formula; space group; theory; DOS near EF (about ±0.4 eV) [states/eV per atom]
Sn₄AuIr; P4/mmm; r²SCAN-L; 0.435